Simulation summary

amorphous In-Ga-Zn oxide (In:Ga:Zn = 1:4:1), O atom (bonded to 1 In, 2 Ga and 1 Zn; 3.94 Å from the defect) at an O vacancy holding one H (charge -1; as H on metal; the missing O was bonded to 1 In, 2 Ga and 1 Zn; nearest metals Zn at 2.1 Å, In at 2.2 Å, Ga at 2.2 Å, Ga at 2.8 Å and Zn at 3.1 Å) by DFT (r2SCAN) (remark: such values missed their lab check; a learned potential made the glass; it may ionize in a larger cell; metals trap two of the electrons, and in HSE06 such forms are almost never as stable as charge +1; the sign means little, as η is near 1) => oxygen-17 quadrupolar coupling C_Q 1.43 MHz, electric-field-gradient (EFG) asymmetry η 0.97